Crystal & System & Functional & Remark & BE(Ru 3d5/2) relative to the Fermi edge with single-line experimental calibration [eV] & Ru 3d5/2 core-level shift with respect to the substrate line [eV] & Initial-state Ru 3d5/2 chemical shift referenced to the substrate signal [eV] & Ru 3d5/2 core-level shift from the substrate line (final-state part only) [eV] \\
\hline
pristine Ru(0001) & surface Ru atom (bonded to H and 9 Ru; level with the adsorbate-free surface's top heavy atom; one of 2 alike) beside intact adsorbed SiMe3(NHSiMe3), coverage 0.99 per nm² & r2SCAN ΔSCF on r2SCAN+rVV10 geometries & its lab check passed, but had no case like this; at best metastable, as a reacted form is lower & 279.69 & -0.30 & -0.26 & -0.04 \\